When bcc W is calculated with r2SCAN meta-GGA, the DOS within ~0.4 eV of EF is 0.409 states/eV per atom.
We ran TPSS on As3 W2 (C2/m) and found that its DOS within ~0.4 eV of EF is 0.402 states/eV per atom.
When a N dopant on a C site (N_C) (site 3 of 4) in C1 Ge1 Si2 (P3m1) (1 in 12) is calculated with DFT (PBE), the DOS within ~0.4 eV of EF is 0.178 states/eV per atom.
We ran r²SCAN+rVV10 on S8 Sn1 Ti3 (P-3m1) and found that its DOS within ~0.4 eV of EF is 0.119 states/eV per atom.
When a substitutional Mo impurity (Mo_Ta) in bcc Ta (1 in 32) is calculated with DFT (PBE), the DOS within ~0.4 eV of EF is 1.217 states/eV per atom.
When Hf1 Nb2 O8 Ti1 (Pmmm) is calculated with DFT (PBEsol), the DOS within ~0.4 eV of EF is 0.409 states/eV per atom.
We ran DFT-LDA on the neutral S vacancy (V_S) (site 2 of 7) in Nb2 S7 Se1 W2 (Pm) (24-atom cell) and found that its DOS within ~0.4 eV of EF is 0.426 states/eV per atom.
We ran r2SCAN meta-GGA on Ge1 Ni6 Si1 (P4/mmm) (remark: doubtful) and found that its DOS within ~0.4 eV of EF is 0.515 states/eV per atom.
When rock-salt NbC is calculated with r²SCAN+SOC (remark: doubtful), the DOS within ~0.4 eV of EF is 0.348 states/eV per atom.
When the neutral O vacancy (V_O) (next to 1 Ta and 1 Ti) in Ba2 O6 Ta1 Ti1 (P4/mmm) (30-atom cell) is calculated with BLYP, the DOS within ~0.4 eV of EF is 0.297 states/eV per atom.
When C1 Nb2 O1 (P-62m) is calculated with r2SCAN meta-GGA, the DOS within ~0.4 eV of EF is 0.181 states/eV per atom.
We ran r²SCAN+rVV10 on neutral interstitial H (Hᵢ) in Al6 Nb1 Ti1 (C2/m) (24-atom cell) and found that its DOS within ~0.4 eV of EF is 0.242 states/eV per atom.
We ran DFT (PBEsol) on neutral antisite Sn on the Ge sublattice (Sn_Ge) in Ge1 Si3 Sn2 (P3m1) (24-atom cell) and found that its DOS within ~0.4 eV of EF is 0.112 states/eV per atom.
We ran rVV10 on a S dopant on a Te site (S_Te) in Hf1 Se2 Te2 Zr1 (P2/m) (1 in 8) and found that its DOS within ~0.4 eV of EF is 0.215 states/eV per atom.
We ran DFT (PBE) on the neutral In vacancy (V_In) (next to 5 Au and 8 In) in Au1 In2 (P4/nmm) (24-atom cell) (remark: doubtful) and found that its DOS within ~0.4 eV of EF is 0.393 states/eV per atom.
We ran DFT (PBE) on the neutral Ti self-interstitial (Tiᵢ) in corundum-type Ti₂O₃ (40-atom cell) (remark: doubtful) and found that its DOS within ~0.4 eV of EF is 0.579 states/eV per atom.
When the neutral N vacancy (V_N) (next to 2 In and 4 Sc) in Bi1 In1 N4 Sc2 (P4/mmm) (32-atom cell) is calculated with DFT (PBEsol), the DOS within ~0.4 eV of EF is 0.239 states/eV per atom.
When C substituting for N (next to 3 Mn and 3 Mo) in MgMnMo2N4 (P-3m1) (25% C) is calculated with r2SCAN meta-GGA, the DOS within ~0.4 eV of EF is 0.164 states/eV per atom, the spin polarisation in the vicinity of the Fermi level is -10.06 %, the total magnetization of the cell is 3.981 μ_B and the max. atomic spin moment ms is 3.356 μ_B.
When TiTa2NbCo8 (P3m1) is calculated with r2SCAN meta-GGA (remark: doubtful), the DOS within ~0.4 eV of EF is 1.256 states/eV per atom, the spin polarisation in the vicinity of the Fermi level is -19.79 % and the max. atomic spin moment ms is 1.531 μ_B.
When a Mo dopant on a W site (Mo_W) (next to 2 Ge and 8 Si) in Ge3 Si5 W4 (Amm2) (8.33% Mo) is calculated with DFT (PBE), the DOS within ~0.4 eV of EF is 0.184 states/eV per atom.
We ran BLYP on Ir1 O4 Ti1 (Cmmm) and found that its DOS within ~0.4 eV of EF is 0.385 states/eV per atom.
We ran DFT (PBE) on the neutral Zr self-interstitial (Zrᵢ) in C49 ZrSi₂ (30-atom cell) and found that its DOS within ~0.4 eV of EF is 0.395 states/eV per atom.
We ran PBE+D3(BJ) on La1 Pb1 Sn2 (P4/mmm) and found that its DOS within ~0.4 eV of EF is 0.602 states/eV per atom.
When Ga substituting for Si in NiSiAs (F-43m) (1 in 8) is calculated with optB88-vdW, the DOS within ~0.4 eV of EF is 0.501 states/eV per atom.